First-principles data

* tetragonal Li₃Ti₈O₁₆ (P4̄m2), -1.5% uniaxial strain along [001]: GFN1-xTB (tight binding) cell volume per atom 8.5 A^3/atom
* monoclinic Nb₂TiTaO₈ (Cm): LDA (remark: doubtful: it includes the strain energy of another functional's geometry) enthalpy of formation -2.98 eV/atom
* orthorhombic Mg₃SiTe (Pmmm): LDA theoretical density 2.940 g/cc, average nearest-neighbor distance 2.606 Å, a-axis lattice constant 4.238 Å, lattice parameter b 4.889 Å, c-axis lattice parameter 6.231 Å, mean first-shell distance at the Mg site 2.819 Å
* monoclinic InGa₂Al₃P₆ (Pm): PBEsol d_min(Ga–first shell) 2.352 Å, longest Ga–neighbour distance in the first coordination sphere 2.377 Å